{"compound": "NbZr₂Se₆", "space_group": "C2/m", "system": "two-dimensional crystal, 1-layer slab", "method": "HSE03", "density of states within about 0.2 eV of the Fermi level [states/eV per atom]": 0.310}
{"compound": "KNaRu2O6", "space_group": "C2/c", "system": "Li substituting for Na, 25% Li", "method": "hybrid DFT (HSE06)", "remark": "not the ground state", "lattice constant a [Å]": 8.019, "lattice constant b [Å]": 13.80, "lattice constant c [Å]": 6.862, "mean distance from the doped site to its 4 nearest neighbours [Å]": 2.131, "change in volume per atom [%]": -1.710}
{"compound": "Zn₂KRbP₂", "space_group": "P-3m1", "method": "HSE12", "mean electron mass [electron masses]": 0.21}
{"compound": "Al₃GaAs₄", "space_group": "I-42m", "system": "Si substitutional on Al (site 1 of 2), 1 in every 15 substituted", "method": "BLYP", "remark": "doubtful: it includes the strain energy of another functional's geometry", "substitution energy [eV]": 2.61}
{"compound": "Ta5NbW6", "space_group": "Immm", "system": "(001) surface, 6.8 Å film", "method": "DFT (PBEsol)", "surface energy [J/m²]": 3.25}
{"compound": "Sn₃VS₃Se₅", "space_group": "Pm", "system": "two-dimensional crystal, 1-layer slab", "method": "rVV10", "mean distance to the nearest neighbour [Å]": 2.583, "height between the outermost atoms [Å]": 3.544, "lattice constant a [Å]": 3.765, "lattice constant b [Å]": 13.13}
{"compound": "PtAu", "space_group": "P4/nmm", "system": "neutral Au vacancy, 36-atom cell, Au-rich", "method": "r2SCAN+D3(BJ)-ATM", "defect formation energy [eV]": 0.80}
{"compound": "SrZnSi", "space_group": "P63/mmc", "method": "DFT (PBEsol)", "energy of formation [eV per atom]": -0.46}